Within PBEsol on r2SCAN geometries, vacancy-mediated migration of nickel in cubic zirconium carbide (ZrC) in Fm-3m (on C's site, paired with a vacancy of C) (remark: not checked against measurements; activation energies built on it missed their lab check) is found to have a migration barrier (in all three dimensions) of 2.59 eV and a top of the highest hop in which the guest moves (above the lowest guest-vacancy pair) of 1.06 eV.
Within PBEsol on r2SCAN geometries, Ge migration by the vacancy mechanism in V2N in P-31m (on V's site, paired with a vacancy of V) (remark: not checked against measurements; activation energies built on it missed their lab check) is found to have a migration barrier (within the (001) plane) of 3.34 eV, a upper bound on the migration barrier (in all three dimensions) of 3.35 eV and a top of the highest hop in which the guest moves (above the lowest guest-vacancy pair) of 3.34 eV.